## Hf₂Ir₂CoNiAlGa (I2₁2₁2₁)
MACE-MPA-0 (machine-learned potential) results
remark: doubtful: it relaxed to a cell whose proportions differ from the given one's by over 8%
bulk modulus: 198 GPa

## MgAl₂Se₄ (I4̄2m)
PET-OMat-S+D3(BJ) (machine-learned potential) results
bulk modulus: 41 GPa

## YScCS (R3m)
DFT-PBEsol results
bulk modulus: 120 GPa

## Fe3As (Pm-3m)
DFT-PBEsol results
bulk modulus: 56 GPa